First-principles data

* NbV4Ga in Cmmm, orthorhombic: r2SCAN meta-GGA plasma frequency 2.38 eV, rms Fermi velocity 1.96 ×10⁵ m/s, resistivity times mean free path 19.1 ×10⁻¹⁶ Ω m², lowest plasma frequency 2.15 eV, highest plasma frequency 2.52 eV, resistivity times mean free path along best axis 16.4 ×10⁻¹⁶ Ω m²
* FePSe in P21/c, monoclinic: r2SCAN meta-GGA bulk over shear modulus 1.18, longitudinal sound speed 7.08 km/s, transverse sound speed 4.47 km/s, mean sound speed 4.92 km/s, Debye temperature 601 K, minimum lattice thermal conductivity 1.5 W/(m K)
* BaPt2Al in Pmmn, orthorhombic: r2SCAN meta-GGA electrons per atom (filled shells, Ba 5p) 6.0, band centre from the Fermi level (filled shells, Ba 5p) -13.56 eV, electrons per atom (filled shells, Pt 5d) 9.2, band centre from the Fermi level (filled shells, Pt 5d) -3.17 eV, electrons per atom (filled shells, Al 3p) 2.3, band centre from the Fermi level (filled shells, Al 3p) -3.45 eV
* Sb2OS2 in C2/m, monoclinic: HSE06 hybrid DFT calculated least direct gap 1.92 eV, calculated band gap with spin-orbit coupling 1.83 eV, calculated least direct gap with spin-orbit coupling 1.87 eV
* C12H7Cl3 in P-1, triclinic: r²SCAN+rVV10 mean Bader basin volume (C) 10.2 Å³, mean Bader basin volume (H) 6.4 Å³, mean Bader basin volume (Cl) 28.7 Å³
* PdRh2Te4 in C2/m: r2SCAN meta-GGA mean Bader charge (Pd) -0.09 e, mean Bader charge (Rh) -0.18 e, mean Bader charge (Te) 0.11 e
* Sr2CoIn3 in P63/mmc, hexagonal: r2SCAN meta-GGA mean Bader charge (Sr) 1.27 e, mean Bader charge (Co) -0.44 e, mean Bader charge (In) -0.70 e
* Li5H4F in R-3m: r2SCAN meta-GGA electron mass (in the ab plane) 0.45 m_e, electron mass (along c) 0.63 m_e